Simulation summary

Calculations on the reaction CH3CHCH2* → CH2CHCH2* + H* on Rh(100) with r2SCAN+rVV10//rev-vdW-DF2 (remark: the same calculation in rev-vdW-DF2 missed its lab check) yield a forward barrier Ea,fwd, referenced to the adsorbed reactant of 0.19 eV and a TS energy vs. gas-phase reactant of -1.52 eV.

Calculations on CH3CH2OH* → CH3CHOH* + H* on Ru(0001) at a MeCp precoverage of 1.9 nm⁻² (1.59 nm² cell) with r2SCAN+rVV10//rev-vdW-DF2 (remark: not checked against measurements) yield a ΔrE for separately adsorbed species of -0.29 eV.

Calculations on a Li substitutional on Ga in luzonite-type Ga0.75Al0.25As (an ordered alloy) with r2SCAN (remark: the spin is unsure) yield a number of unpaired spins in charge state 0 of 2, a number of unpaired spins in charge state -1 of 1, a number of unpaired spins in charge state -2 of 0.0, a local magnetic moment on the Li atom in charge state 0, within its PAW sphere of 0.04 μ_B and a local magnetic moment on the Li atom in charge state -1, within its PAW sphere of 0.02 μ_B.

Calculations on a free-standing (010) film of 6 cation layers cut from antipolar orthorhombic (Pbca) ZrO2 (indexed on a 10.1 × 5.3 × 5.1 Å cell, with 2 × (O replaced by NH) on each face per 51 Å² cell) with r2SCAN on r2SCAN+rVV10 geometries (remark: not checked against measurements; the bare film is only metastable) yield a reaction energy relative to the bare film per O replaced by NH, with NH3 consumed and H2O released (negative if favorable) of 0.976 eV.

With r2SCAN+rVV10, we obtain for an adsorbed Al monomer on compressively strained Cu(110) (3%, biaxial) a nearest-neighbor Cu distance at the saddle point of the minimum-barrier hop of 2.36 Å, a saddle-point height over the outermost atom of the clean surface, lowest-energy hopping path of 1.05 Å, a QTAIM (Bader) charge at the saddle point of the lowest-barrier hop of 1.16 e and an absolute value of the Hirshfeld-projected spin moment on the adatom, easiest-hop TS of 0.00 μ_B.

With r2SCAN, we obtain for an O atom (bonded to 1 In and 2 Zn; 3.72 Å from the defect) at interstitial H (charge +1; as a hydroxyl; nearest metals Zn at 2.5 Å, Zn at 2.6 Å, Ga at 3.3 Å, Zn at 3.4 Å and In at 3.4 Å) in a-InGaZnO4 at a low density of 5.24 g/cm³ (remark: not checked against measurements; a learned potential made the glass; includes a lasting rearrangement of the glass; without the cell's charged background, about 0.2 eV higher per unit of positive charge; with the core hole its sign may differ) an initial-state O 1s core-level shift (CLS) from the mean O binding energy in the defect-free film of -0.30 eV and a ΔEB(O 1s, initial state) with respect to the same site in the defect-free cell of -0.07 eV.

Calculations on an O atom (bonded to 3 Ga; 3.82 Å from the defect) at interstitial H (charge +1; as a hydroxyl; nearest metals Ga at 2.3 Å, Ga at 2.5 Å, Ga at 2.7 Å, In at 2.9 Å and In at 3.1 Å) in a-InGaO (In:Ga = 1:5) with LAK on r2SCAN geometries (remark: such values missed their lab check; a learned potential made the glass) yield a ¹⁷O NMR quadrupolar coupling parameter C_Q of 4.76 MHz.

With PBEsol, we obtain for the solute Ru on the (110) surface of W (#229) (unreconstructed, with the step along [1-11], on the vicinal (5 4 -1) surface with terraces 11.6 Å wide, one Ru per 8.2 Å of step, with Ru in place of a step-edge W atom) a vertical distance above the unrelaxed step edge of -0.24 Å, an in-plane offset Δx from the unrelaxed step edge in the step-down direction of -0.15 Å and a shortest ruthenium-tungsten distance of 2.48 Å.

Calculations on cyclo[CCHCHCHCH] adsorbed on Si-terminated Mo3Si(110) precovered with 20.7 Si per nm² (1.35 nm² cell) with rev-vdW-DF2 (remark: the surface itself rearranges; the layer rearranges into a lower form than its reference; an adsorbed state may be short-lived; the layer is metastable) yield a Bader charge on the adsorbate (net) of -1.28 e, an adsorption-induced work function change of -0.26 eV and a highest harmonic wavenumber of the adsorbate of 3131 cm^-1.

With binary-encounter-Bethe (BEB) theory on G0W0 levels//ωB97X-D3(BJ), we obtain for gaseous SiMe(vinyl) (name: methyl(vinyl)silicon) (remark: not checked against measurements) an electron energy at the peak of the ionisation cross section of 64 eV.

With harmonic transition-state theory on RPBE//rev-vdW-DF2, we obtain for the reaction Co(cyclo[CCHCHCHCH])(CO)2* → Co(CO)2* + cyclo[CCHCHCHCH]* on Co/Si-terminated CoSi2(110) a log10 of the rate constant of the forward reaction in s⁻¹ at 200 °C of 8.1, a log10 of the rate constant of the forward reaction in s⁻¹ at 300 °C of 9.2, a log10 of the rate constant of the forward reaction in s⁻¹ at 400 °C of 10.0 and a log10 of the reverse rate coefficient in s⁻¹ per surface site at 300 °C, for unit coverages of the reacting species of 7.7.

With PBEsol on r2SCAN+rVV10 geometries, we obtain for a polar Pca2_1 Hf0.5Zr0.5O2(001) slab between the O faces of two RuO2(100) electrodes shorted together (8 cation planes thick, ordered alloy, rutile RuO2 strained to fit the film, abrupt single-domain model, polarization counted from cubic fluorite, with 1/2 O removed and 1/2 F added for each outermost cation at its top interface, polarized away from the top interface) (remark: not checked against measurements; sensitive to spin; sensitive to spin in the reference capacitor; the reference film became distorted at an interface) a ΔΦBn (top interface, vs. stoichiometric interface) of -0.53 eV.

With HSE06, we obtain for V_In close to the interface of Al2O3 and In-terminated InP(001) (6.5 Å into the InP from interface 1, the upper cation-terminated (001) face of InP against Al2O3, at a site bonded to 4 P) (remark: one site in one model; the defect moves or rebonds away from this site) an integrated spin density in charge state +1 of 0.00 μ_B and a shortest P-P distance across the vacancy in charge state +1 of 2.24 Å.

With LAK on r2SCAN geometries, we obtain for a Zn atom (with a share of the trapped electrons; neighbours O at 1.92, 1.96 and 2.11 Å; nearest metal Ga at 2.42 Å; 2.41 Å from the defect) at interstitial H (charge -1; as a hydroxyl; nearest metals Zn at 2.4 Å, Zn at 2.5 Å, Ga at 2.6 Å, Ga at 2.7 Å and Zn at 2.7 Å) in a-GaZnO (Ga:Zn = 1:1) (remark: such values missed their lab check; a learned potential made the glass; metals trap two of the electrons; includes a lasting rearrangement of the glass) a nuclear quadrupole coupling constant C_Q of ⁶⁷Zn of -22.8 MHz and an asymmetry parameter η of the electric field gradient tensor of 0.57.

With r2SCAN with semicore states, we obtain for a Zn atom (bonded to 4 O at 1.92 to 2.02 Å) in a-InZnO (In:Zn = 1:2) (defect-free, quenched sample 7) (remark: such values missed their lab check; a learned potential made the glass) a nuclear quadrupole coupling constant C_Q of ⁶⁷Zn of -14.4 MHz.

With r2SCAN on r2SCAN+rVV10 geometries, we obtain for a surface Ta atom (bonded to H and 10 Ta; level with the adsorbate-free surface's top heavy atom) beside reacted AlMe2Cl (split into C2H5Al (on Ta), H (on Ta) and Cl (on Ta)) on clean Ta(110) (coverage 0.81 per nm²) (remark: other products may be lower) a Ta Bader charge (ground state) of 0.14 e and a QTAIM charge of Ta in the presence of the core hole, including the hole's charge of -0.58 e.

Calculations on the reaction Al(Me2amd)* + 2 F* → Al vacancy + AlF2(Me2amd)(g) (Me2amd = N,N'-dimethylacetamidinate) at a top Al atom (originally bonded to 3 F and 3 O) on surface-fluorinated α-Al2O3(0001), 10.2 F nm⁻² (in a rebuilt form of the surface, 1.37 nm² cell) with RPBE//r2SCAN+rVV10 (remark: not checked against measurements; the surface has many rebuilt forms, and lower ones may exist) yield an energy to desorb the etch product of 3.15 eV.

With one-shot HSE06 on r2SCAN+rVV10 orbitals and geometries, we obtain for a free-standing (111) slab of monoclinic (P21/c) HfO2 with 6 cation layers (bare, doped with 2 Y for Hf and 1 O vacancy per 49 Å² cell, dopants in the outermost cation layer) (remark: not checked against measurements) an energy of solution of cubic bixbyite Y2O3 with formation of monoclinic HfO2 of -0.276 eV per Y.

With binary-encounter-Bethe (BEB) theory on G0W0 levels//ωB97X-D3(BJ), we obtain for gaseous CrCp(NH2) (name: amido(cyclopentadienyl)chromium) (remark: not checked against measurements) a σ_max (total electron-impact ionization) of 19.4 Å² and an electron energy at the peak of the ionisation cross section of 75 eV.

Calculations on cleavage of the Si-O bond in Si(C6H5)(OH)2-OSiH3 by aqueous OH⁻, a cluster model for low-k dielectrics and silane monolayers (3 further explicit waters, etchant at 1 mol/L, associative path) with PBE0-D3(BJ)/SMD//B3LYP-D4 (remark: this method missed its lab check; the change with temperature is unreliable) yield a log₁₀(k_TST/s⁻¹) per bond (80 °C, [etchant] = 1 M) of 5.5.

With r2SCAN, we obtain for an O atom (bonded to 1 In and 2 Ga; 2.69 Å from the defect) at an O vacancy holding one H (charge -1; as H on metal; the missing O was bonded to 1 In and 2 Zn; nearest metals Zn at 1.8 Å, In at 1.9 Å, Zn at 1.9 Å, In at 3.1 Å and Ga at 3.5 Å) in amorphous InGaZnO_x (In/Ga/Zn molar ratio 3/1/2) (remark: such values missed their lab check; a learned potential made the glass; it may ionize in a larger cell; metals trap two of the electrons, and in HSE06 such forms are almost never as stable as charge +1) a ¹⁷O NMR quadrupolar coupling parameter C_Q of 4.60 MHz and an asymmetry parameter η of the electric field gradient tensor of 0.72.

Calculations on the B-N pair (B_N–N_B) in h-BN (at the measured lattice, charge +1, spin 1/2, about Cs symmetry, nucleus: B with 3 N at 1.39 to 1.55 Å, 2.45 Å from the atom with the most spin) with HSE06 yield an e²qQ/h for ¹¹B of 3.38 MHz, a ηQ of 0.61, a spin density integrated over the atom's Voronoi cell of 0.013 electrons, a site-projected net spin of s character (PAW sphere) of -0.002 electrons and a PAW-sphere p spin population of the atom of 0.001 electrons.

Calculations on an O atom (bonded to 2 In and 2 Zn; 2.49 Å from the defect) at an O vacancy with one H 4.1 Å away (charge -1; as H on metal; the missing O was bonded to 2 In and 2 Zn; the metals nearest to the vacant site are Zn at 1.6 Å, In at 1.8 Å, In at 2.5 Å, In at 3.1 Å and Zn at 3.3 Å) in a-InZnO (In:Zn = 1:1) with LAK on r2SCAN geometries (remark: such values missed their lab check; a learned potential made the glass; metals trap two of the electrons, and in HSE06 such forms are almost never as stable as charge +1) yield a ¹⁷O NMR quadrupolar coupling parameter C_Q of -2.45 MHz.

With PBEsol on r2SCAN geometries, we obtain for Bi migration by the vacancy mechanism in ZrN (Fm-3m) (on Zr's site, paired with a vacancy of Zr) (remark: not checked against measurements; activation energies built on it missed their lab check) a 3D migration barrier of 4.39 eV and an E_saddle,max (solute hops) − E_min (solute–vacancy pair) of 2.23 eV.

Calculations on F on N's site next to a vacancy of Ga in wurtzite GaN (P63mc) (charge +1, Cs symmetry, atom: the defect's F, with 3 Ga as neighbours) with PBEsol at r2SCAN's lattice (remark: the ground state's spin is unsure) yield an Einstein frequency along the stiffest axis (all other atoms fixed) of 285 cm^-1.

Calculations on a Pb substitutional on Hf in m-HfO2 (charge +1, spin 1/2, about C1 symmetry) with DD-PBE0 on HSE06 geometries yield a sum of Hf atomic spin populations of -0.04 electrons, a sum of O atomic spin populations of 1.04 electrons and a sum of Pb atomic spin populations of 0.00 electrons.

With HSE06, we obtain for an O vacancy near the interface of SiO2 on Si-strained Si0.75Ge0.25(001) (5.7 Å into the amorphous SiO2 from interface 1, total charge 0, reaction: Si-Si + HCl → Si-Cl + H-Si) (remark: one path at one site in one model; an end point may not be fully relaxed; may include a change elsewhere in the stack; more than one step, with one saddle converged; not checked against measurements) a reverse barrier of 2.81 eV.

Calculations on gaseous ScPhCl2 (name: dichloro(phenyl)scandium) with ωB97X-D3(BJ) yield a zero-point vibrational energy of 2.523 eV.

With r2SCAN, we obtain for the Si-Te pair (Si_Ga–Te_P) in 3C-GaP (in its lowest form at each charge) (remark: the pair may not be bound; not checked against measurements) a P_min (q = +2, EF at VBM), lowest principal value of the elastic dipole tensor Pij (P > 0 for expansion) of 8.2 eV, a median eigenvalue of Pij for q = +2 and EF = Ev (positive = lattice expansion) of 8.2 eV and a largest principal value of the elastic dipole tensor in charge state +2 with the Fermi level at the VBM (positive for lattice expansion) of 9.4 eV.

Calculations on calcium at the coincidence-lattice interface of copper (111) with the (0001) face of β-phase Si3N4 (one solute atom per 0.50 nm², matched at 9:1 surface cells, rotated by 0°, Si3N4 strained by -0.3% and -0.3%) with r2SCAN (remark: this method missed its lab check; an idealized interface, with no sites tried inside the Si3N4; the conductor would break within itself first; the fracture surfaces are metastable; includes a transfer of charge that parted faces wouldn't have) yield a free-surface minus interface segregation energy per solute atom (Rice-Wang, negative = embrittling), with the solute on the Si3N4 fracture surface of -2.12 eV and a shift in the work of separation per unit interface area due to segregation, for cleavage leaving the solute on Si3N4 of -0.68 J m-2.

Calculations on the reaction Cu(acac)2* → Cu(acac)* + acac* on Al-terminated θ-CuAl2(001) precovered with 2.7 C2H5 per nm² (1.83 nm² cell, acac: acetylacetonate) with optB88-vdW//rev-vdW-DF2 (remark: the same calculation in rev-vdW-DF2 missed its lab check on clean surfaces' barriers; the surface itself rearranges; it may split as it lands; the saddle has no imaginary mode on a rigid slab; an earlier saddle may be higher) yield a forward barrier Ea,fwd, referenced to the adsorbed reactant of 0.51 eV.

Calculations on a Pt substitutional on In in bixbyite In2O3 (#206) (S6-symmetric In site, charge +2, 1 unpaired electron, no free-carrier scattering, 1e20 defects/cm³) with r2SCAN + T-matrix and Boltzmann transport (remark: this method missed its lab check on dopants that give free carriers; the defect's scattering is probably a little low; leaves out scattering by the defect's spin or reorientation; sensitive to a small gap between the defect's levels) yield a lattice thermal conductivity κL at 300 K including only the force-constant perturbation of the defect of 12.4 W m-1 K-1.